We ran r2SCAN on r2SCAN+rVV10 geometries on one Kr atom in amorphous-phase La2Si2O7 (most stable site in a single supercell, center 2.86 Å from the nearest unperturbed host atom, shortest guest–host distance d(Kr–O) = 3.01 Å) (remark: not checked against measurements; a learned potential made the glass) and found that its energy of solution from the gas phase (negative if energetically favourable) is 0.33 eV.
We ran r²SCAN on interstitial In in ZrN in Fm-3m (remark: not checked against measurements; it pushes an atom of N off its site) and found that its heat of solution of In from bulk indium is 12.20 eV.
We ran optB86b-vdW on r2SCAN geometries on Fe on Ti's site in TiSi2 in Cmcm (remark: not checked against measurements) and found that its defect formation energy of dissolved Fe, chemical potentials fixed by bulk Fe and bulk Ti is 2.47 eV.
When an extra Ni atom in amorphous sp²-bonded BN (charge 0, mean over cells' lowest sites) is calculated with r²SCAN (remark: not checked against measurements; the glass is a bond-switching model; the glass settled further in some cells), the heat of solution relative to bulk Ni is 1.05 eV and the solution energy relative to a free nickel atom is -3.54 eV.
We ran r2SCAN+rVV10 on one N2 molecule in amorphous GeO2 (at one cell's lowest site, centred 3.13 Å from the nearest atom of the undisturbed glass, closest contact N to O 3.08 Å) (remark: not checked against measurements; a learned potential made the glass) and found that its energy of solution from the gas phase (negative if energetically favourable) is -0.28 eV and its solution-energy zero-point correction ΔE_ZPE is 0.03 eV.
We ran RPBE on r2SCAN geometries on the Ag_Ti defect in RuTi in Pm-3m (remark: not checked against measurements; may not be converged with the cell's size) and found that its defect formation energy of dissolved Ag, chemical potentials fixed by bulk Ag and bulk Ti is 2.53 eV.
When the Ca_Si defect in Mo3Si (trimolybdenum silicide) in Pm-3n (chemical potentials bounded by the elemental phases or spontaneous vacancy formation, competing compounds not considered) is calculated with PBEsol on r2SCAN geometries (remark: not checked against measurements), the Ca impurity formation energy in the Mo-rich limit, referenced to bulk Ca is 3.75 eV and the Ca impurity formation energy in the Si-rich limit, referenced to bulk Ca is 5.23 eV.
We ran r2SCAN on r2SCAN+rVV10 geometries on one H2 molecule in amorphous Zr2Al2O7 (at one cell's lowest site, centred 1.21 Å from the nearest atom of the undisturbed glass, closest contact H to Al 2.09 Å) (remark: not checked against measurements; a learned potential made the glass; bonds of the glass change; for the intact gas, which may also react with the glass) and found that its energy of solution from the gas phase (negative if energetically favourable) is 0.70 eV.